Q: What does rev-vdW-DF2 give for OH adsorbed on Ni/Si-terminated NiSi(111) precovered with 13.0 O per nm² (1.16 nm² cell) (remark: the surface itself rearranges; the layer rearranges into a lower form than its reference; an adsorbed state may be short-lived; the layer has a lower arrangement that the search missed; may include a further rebuilding of the surface)?
A: The sum of net atomic Bader charges over the adsorbate is -0.76 e, the adsorption-induced work function change is 0.15 eV and the highest harmonic vibrational frequency of the adsorbate is 3625 cm^-1.

Task: estimate the rev-vdW-DF2 result for TaF* on TaSi$_2$(10-12) (Si-terminated) with 3.9 Cl per nm² pre-adsorbed (surface cell area 1.53 nm²).
Answer: sum of net atomic Bader charges over the adsorbate 0.82 e, adsorption-induced work function change 0.22 eV and highest harmonic vibrational frequency of the adsorbate 605 cm^-1

Q: What does rev-vdW-DF2 give for IrCp(CO)2 adsorbed on Ir(111) precovered with 7.4 O per nm² (surface cell area 1.61 nm²)?
A: The sum of net atomic Bader charges over the adsorbate is 0.24 e, the adsorption-induced work function change is -1.05 eV and the highest harmonic vibrational frequency of the adsorbate is 3164 cm^-1.

Task: estimate the rev-vdW-DF2 result for cyclo[CH(SiH)CHCHCHCH](ads) on Ti$_5$Si$_3$(0001), Si/Ti-terminated (remark: the program warned about an electronic state; some starts fell apart, so it may be short-lived).
Answer: sum of net atomic Bader charges over the adsorbate -1.14 e, work function change upon adsorption at one adsorbate per 1.44 nm² -0.44 eV and highest harmonic vibrational frequency of the adsorbate 3104 cm^-1

Task: estimate the r²SCAN+rVV10 result for NH$_2$ on the fully C–H terminated 4H-SiC(000-1) surface (not dissociated, surface concentration 1.02E14 cm-2) (remark: at best metastable, as a reacted form is lower in r2SCAN+rVV10; a bond of the surface opens).
Answer: adsorbate charge state from Bader charge analysis (net charge, electron gain negative) -0.81 e, VL shift upon adsorption 0.12 eV and absolute Hirshfeld spin moment of the adsorbate 0.00 μB

Q: What does rev-vdW-DF2 give for NH$_3$ on Ru(0001) precovered with C8H12 (1,5-cyclooctadiene) at 1.3 per nm² (1.59 nm² cell, cod: 1,5-cyclooctadiene)?
A: The sum of net atomic Bader charges over the adsorbate is 0.10 e, the adsorption-induced work function change is -0.31 eV and the highest harmonic vibrational frequency of the adsorbate is 3423 cm^-1.

Task: estimate the rev-vdW-DF2 result for single H atom on NiAl(110) (Al/Ni termination) with 6.4 preadsorbed NH per nm² (surface cell area 0.94 nm²).
Answer: sum of net atomic Bader charges over the adsorbate -0.45 e, adsorption-induced work function change -0.02 eV and highest harmonic vibrational frequency of the adsorbate 1186 cm^-1

Task: estimate the r²SCAN+rVV10 result for XeF$_2$ on GaN(0001) with 75% of top Ga sites capped by NH$_2$ and 25% by NH$_3$ (not dissociated, surface concentration 0.95E14 cm-2) (remark: the slab has an unscreened polarization field; at best metastable, as a reacted form is lower in r2SCAN+rVV10).
Answer: adsorbate charge state from Bader charge analysis (net charge, electron gain negative) -0.02 e and VL shift upon adsorption 0.03 eV